According to rev-vdW-DF2, CHNH2 adsorbed on Si/Ti-terminated C54-TiSi2(131) (axes a < b < c) has an adsorbate net charge from Bader charge analysis of -1.11 e, a ΔΦ upon adsorption (1 adsorbate per 1.11 nm²) of -0.66 eV and a harmonic ν_max of the adsorbate of 3422 cm^-1.
According to transition-state theory on optB88-vdW//r2SCAN+rVV10, the reaction Hf(OtBu)4 → Hf(OtBu)3* + OtBu* (Hf(OtBu)4 = tetrakis(tert-butoxo)hafnium) at a full inhibitor layer of (dimethylamino)trimethylsilane (bound by SiMe3(NMe2) → SiC5H14N* + ½ H2; 1.9 per nm²) on clean Ru(0001) (A = 1.57 nm², P = 10 Pa) (remark: not checked against measurements; from a constrained structure, not a true saddle; the inhibitors move aside, over an unknown barrier; with estimated vibrations) has a log10 of the first-order rate constant for reaction of the adsorbed species, in s⁻¹, at 250 °C of -14.9.
At the HSE06 on r2SCAN geometries level, a Zn atom (bonded to 5 O; 2.63 Å from the defect) at interstitial H (charge +1; as a hydroxyl; nearest metals Zn at 2.6 Å, Zn at 2.6 Å, In at 2.6 Å, Zn at 2.8 Å and Zn at 2.8 Å) in amorphous 5:1:6 indium-gallium-zinc oxide (remark: such values missed their lab check; a learned potential made the glass; includes a lasting rearrangement of the glass) shows a ⁶⁷Zn NMR quadrupolar coupling parameter C_Q of 19.7 MHz.
At the HSE06 at r2SCAN's lattice level, an In substitutional on Hf neighboring an interstitial H atom in monoclinic hafnium oxide (P21/c) (charge 0, C1 symmetry, local vibrational mode: the highest of 2, mainly a stretch of O-H) shows an ω_harm of 3642 cm^-1.
At the rev-vdW-DF2 level, the reaction IrI3* → IrI2* + I* on Si-terminated IrSi(011) (axes b < a < c) (remark: this method missed its lab check) shows a forward barrier Ea,fwd, referenced to the adsorbed reactant of 0.37 eV.
At the rev-vdW-DF2 level, N on S's site in free-standing monolayer 1T-ZrS2 (remark: a shallow level, mostly set by the cell's size; depends on the cell's size; one charge is never the lowest in HSE06 (negative U); such values missed their lab check) shows a charge-state transition level (0/−) referenced to the VBM of 0.18 eV, a charge-state transition level (0/−) under the CBM of 0.96 eV and a (0/-1) charge transition level relative to the vacuum level of -6.42 eV.
According to r2SCAN+rVV10, the reaction N-SiH2Cl* + NH3 → N-SiH2(NH2)* + HCl (co-reactant's ligand exchange; following N-H* + SiH2Cl2 → N-SiH2Cl* + HCl; the grafted Si is bonded to one NH of the surface) on β-Si3N4(0001) with 6.0 NH2 and 6.0 NH per nm² (1.50 nm² cell) (remark: this method missed its lab check on barriers) has an activation energy with respect to the adsorbed reactant of 0.50 eV, an ETS − E(separated reactants) of 0.18 eV, a barrier for the back reaction out of an intermediate of 0.32 eV and an energetic span of the reaction path, desorption included (largest rise from any state to a later one) of 0.92 eV.
At the optB88-vdW//rev-vdW-DF2 level, surface-bound SiCl2F on silicon-terminated TaSi2(10-12) (remark: the same calculation in rev-vdW-DF2 missed its lab check) shows a formation energy relative to HF(g), SiH4(g), HCl(g) and H2(g) of -3.78 eV.
According to RPBE ΔSCF on r2SCAN+rVV10 geometries, a surface W atom (bonded to 10 W, and to O and N of the adsorbate; 0.1 Å above the adsorbate-free surface's top heavy atom) beside reacted N2O (split into N2 (on W) and O (on W)) on clean W(110) (surface concentration Γ = 0.88 nm⁻²) (remark: its lab check passed, but had no case like this; other products may be lower) has a W 4f7/2 core-level binding energy relative to EF (calibrated against one experimental peak) of 31.82 eV and a XPS chemical shift of W 4f7/2 from the substrate component of 0.43 eV.
According to HSE06//r2SCAN+rVV10, AlN(0001), with NH2 on three in four of the top Al atoms and NH3 on the rest, after adsorbing 1.0 HF per nm² (1.00 nm² cell) (remark: the polar slab has an unscreened field) has a ΔV_vac relative to the unmodified surface, referenced to the bulk-like potential in the slab interior of 0.04 eV.
According to GGA-PBEsol, a rutile TiO2 supercell (8 formula units) containing 1 oxygen vacancy and 2 Y substituting for Ti (lowest in energy of the configurations sampled, (110) film fully strained on RuO2, Cm structure, undistorted rutile axes a ≤ b, monodomain at 0 K with strain held fixed) (remark: the same calculation in r2SCAN+rVV10 missed its lab check; the rutile cell is partly reconstructed; for one orientation of the dopants; the cell is polar, so this may be a frozen ferroelectric's response; undoped rutile TiO2 comes out much too soft) has an effective dielectric constant perpendicular to the film plane over a ±1 MV/cm field range of 12.8, a polarisation response to a 1 MV/cm field normal to the film, in the less polarisable sense of 1.04 μC/cm2 and a stored energy density at an out-of-plane field of 1 MV/cm in the stiffer direction of 0.52 J/cm³.
According to r²SCAN, N on O's site in amorphous InGaZnO4 (cooled at 3 K/ps) (mean over sites) (remark: a learned potential made the glass; not checked against measurements, and a related check on crystals missed; the RPA puts such levels lower in energy) has a charge-state transition level (+/−) under the CBM of 0.75 eV.
According to harmonic transition-state theory on RPBE//rev-vdW-DF2, the reaction RuO4* → RuO3* + O* on Al-terminated RuAl(100) precovered with 2.8 CH3CH(CH2)CH3 per nm² (in-plane cell area 1.07 nm²) (remark: the barrier may be too high, as the path starts above the reactants' lowest state; no saddle, and the path may rise further; may be too fast, as any rise to the separated fragments isn't counted) has a log10 of the probability of reaction per impinging gas molecule at 300 °C, provided the layer does not block it of 0.0.
At the r2SCAN+rVV10//rev-vdW-DF2 level, SiH2N(CH3)2 adsorbed on Sc/Si-terminated ScSi(010) (axes c < a < b) (remark: the same calculation in rev-vdW-DF2 missed its lab check; the program warned about an electronic state) shows a formation energy relative to CH4(g), NH3(g), SiH4(g) and H2(g) of 0.33 eV.
According to PBEsol + transition-state theory with r2SCAN vibrations, MoAl5 (R-3c) (no deviation from stoichiometry) (remark: the same calculation in r2SCAN missed its lab check on diffusion in compounds; a lower path may exist) has an Ea of Mo net-transport diffusivity (not tracer) at 300 °C, ⊥ c of 4.69 eV, a lg(D⊥c/(cm²/s)) of Mo, net-transport non-tracer diffusivity, T = 100 °C of -61.8, a lg(D⊥c/(cm²/s)) of Mo, net-transport non-tracer diffusivity, T = 300 °C of -39.7 and a lg(D⊥c/(cm²/s)) of Mo, net-transport non-tracer diffusivity, T = 400 °C of -33.6.
At the r2SCAN+rVV10 level, the reaction Si-CH3 + CH3OH → Si-OCH3 + CH4 of one molecule with one Si-CH3 bond in amorphous organosilicate dielectric (SiCOH) averaging 0.67 methyl groups per silicon atom (simulated as Si27C18O45H54) (one bond chosen as representative, 1.83 Å long, coordination 3 O + 1 C at the attacked Si and 3 H + 1 Si at the leaving C, angles to the bond at that C 109°, 111°, 112°) (remark: this method missed its lab check on reaction energies; the glass is a bond-switching model) shows a reaction energy E_rxn (w.r.t. the isolated molecule and bare glass, by-product outgassed, negative if downhill) of -1.29 eV.
According to DFT-LDA, polar orthorhombic (Pca21) Hf0.5Zr0.5O2 ((011) film at +1% biaxial strain, one quasi-random Hf16Zr16O64 cell) (remark: not checked against measurements) has an a lattice parameter of 5.250 Å, a lattice constant b of 4.997 Å and a lattice constant c of 5.021 Å.
At the transition-state theory on CCSD(T)//PBE0-D3(BJ) level, the gas-phase reaction Se(NiPr2)2 → Se(NHiPr)(NiPr2) + propene (remark: not checked against measurements) shows a log10 of the high-pressure-limit rate constant in s⁻¹ at 200 °C of -16.4, a log10 of the high-pressure-limit rate constant in s⁻¹ at 300 °C of -11.3 and a log10 of the high-pressure-limit rate constant in s⁻¹ at 400 °C of -7.6.
At the HISS level, oxygen vacancy near the a-SiO2/a-InGaZnO4 interface (distance from interface 2 into the amorphous InGaZnO4: 2.2 Å) (remark: one site in one model; shallow levels aren't counted; the defect moves or rebonds away from this site; a lower structure may be missing) shows a most stable defect charge state with the Fermi energy at the amorphous InGaZnO4 valence-band edge of 2 e and a stable charge q with the Fermi energy at the amorphous InGaZnO4 conduction-band edge of 0.00 e.
At the r2SCAN + SOC level, B2 TiOs (Pm-3m) (r2SCAN structure) shows a vF (Fermi-surface average) of 7.33 ×10⁵ m/s.
At the optB88-vdW//rev-vdW-DF2 level, CHCHCHCCHCHO(ads) → CHCHCHCCHCO(ads) + H(ads) on the Ir(111) surface (remark: not checked against measurements) shows a ΔE of reaction with adsorbates at infinite separation of -0.41 eV.
At the PBE0-D3(BJ) level, the gas-phase reaction Ta(NMe2)5 + H2 → TaH(NMe2)4 + HNMe2 (remark: not checked against measurements) shows a single-step enthalpy barrier at 298 K from separated reactants of 80.1 kJ mol⁻¹ and a S(TS) − ΣS(separated reactants) at 298 K and 1 bar, one step of -113 J/(mol K).
According to transition-state theory on HSE06-D3(BJ)//r2SCAN+rVV10, tetrakis(dimethylamido)hafnium adsorbed on SiOCH model surface of methylated a-SiO2 (2.8 Si-CH3/nm², 1.4 OH/nm²) (A = 1.45 nm², P = 10 Pa) (remark: not checked against measurements; one patch of a glass that a learned potential made; the slab may have a lower form) has a log10 of the equilibrium site occupancy (fraction of sites) by the intact molecule at 250 °C, neglecting reactions of -7.8.
At the harmonic transition-state theory on optB88-vdW//rev-vdW-DF2 level, the reaction (EtCp)* → cyclo[C(CHCH3)CHCHCHCH]* + H* on Ni/Si-terminated NiSi(111) (remark: the same calculation in rev-vdW-DF2 missed its lab check on barriers; the barrier may be too low, as DFT didn't follow the whole path) shows a log10 of the forward rate constant in s⁻¹ at 200 °C of 0.4, a log10 of the forward rate constant in s⁻¹ at 300 °C of 2.7, a log10 of the forward rate constant in s⁻¹ at 400 °C of 4.2 and a log10 of the reverse rate constant in s⁻¹ at 300 °C, per site at unit coverages of 2.1.
At the HSE level, Cd on Si's site in 4H-SiC (P63mc) (on the hexagonal site of Si, net spin 3 μB at charge +1 and 2 μB at charge 0) (remark: such values missed their lab check) shows a Franck–Condon relaxation energy in charge state +1 after a vertical transition from charge state 0 of 0.26 eV, a Huang–Rhys factor S for relaxation in charge state +1 from the geometry of charge state 0 of 4.4, an effective phonon energy ħΩ in charge state +1, along the +1/0 configuration coordinate of 47 meV, a Franck–Condon relaxation energy in charge state 0 after a vertical transition from charge state +1 of 0.29 eV, a Huang–Rhys factor S for relaxation in charge state 0 from the geometry of charge state +1 of 4.6 and an effective phonon energy ħΩ in charge state 0, along the +1/0 configuration coordinate of 52 meV.
According to HSE06 on r2SCAN geometries, an In atom (bonded to 6 O at 2.13 to 2.32 Å) in amorphous In-Ga-O with In:Ga = 3:1 (quenched, defect-free, sample ID 4) (remark: such values missed their lab check, which had only other elements; a learned potential made the glass; the sign means little, as η is near 1) has a C_Q(¹¹⁵In) of 174 MHz.
According to optB88-vdW//rev-vdW-DF2, Ni(CH3CH(CH3)NCHCHNC(CH3)CH3)(iPr-dad) adsorbed on Al/Ni-terminated NiAl(110) (iPr-dad: 1,4-diisopropyl-1,4-diazabutadiene) (remark: the same calculation in rev-vdW-DF2 missed its lab check) has a formation energy (reference phases: Ni(s), CH4(g), NH3(g), H2(g)) of 13.39 eV.
At the ωB97X-D3(BJ) level, gaseous Pb(OH)2⁺ (doublet, cation of: dihydroxolead) shows a Hirshfeld charge q(Pb) of 1.04 e, a Hirshfeld partial charge of each hydroxide ligand of -0.02 e, a Hirshfeld spin density on Pb of -0.03 and a Hirshfeld spin population on each OH ligand of 0.51.
According to ωB97X-D3(BJ), gaseous SnHMe2⁻ (singlet, anion of: hydridodimethyltin) has a Hirshfeld charge q(Sn) of -0.17 e, a charge from Hirshfeld population analysis on the lone H bound to the central Sn of -0.20 e and a net Hirshfeld charge of each methyl (CH3) ligand of -0.32 e.
At the r²SCAN level, an O atom (bonded to 1 In and 2 Ga at 1.83 to 2.12 Å) in amorphous 3:2:1 indium-gallium-zinc oxide (quenched, defect-free, sample ID 1) (remark: such values missed their lab check; a learned potential made the glass) shows a ¹⁷O quadrupolar coupling constant C_Q of 3.39 MHz and a quadrupolar asymmetry parameter ηQ of 0.25.
At the LAK on r2SCAN geometries level, an H atom (neighbours Zn at 1.73 Å (which has 3 O), In at 1.97 Å (5 O); nearest O at 2.78 and 2.81 Å) at an O vacancy holding one H (charge -1; as H on metal; the missing O was bonded to 1 In, 2 Ga and 1 Zn; nearest metals Zn at 1.8 Å, In at 2.2 Å, Ga at 2.4 Å, Ga at 3.1 Å and Zn at 3.4 Å) in amorphous In-Ga-Zn oxide (In:Ga:Zn = 1:2:1) (remark: such values missed their lab check, which had only other elements; a learned potential made the glass; it may ionize in a larger cell; metals trap two of the electrons, and in HSE06 such forms are almost never as stable as charge +1) shows a ²H quadrupolar coupling constant (C_Q) of 0.052 MHz and a quadrupolar asymmetry parameter ηQ of 0.25.
According to scalar-relativistic r2SCAN, an isolated system of one neutral vanadium atom and one neutral cesium atom (lowest-energy electronic solution found) has a highest occupied molecular orbital energy at a separation of 1.3 Å of -3.10 eV, a highest occupied molecular orbital energy at a separation of 1.4 Å of -3.33 eV, a highest occupied molecular orbital energy at a separation of 1.5 Å of -3.26 eV, a highest occupied molecular orbital energy at a separation of 1.6 Å of -3.12 eV, a highest occupied molecular orbital energy at a separation of 1.8 Å of -2.88 eV and a highest occupied molecular orbital energy at a separation of 2 Å of -2.42 eV.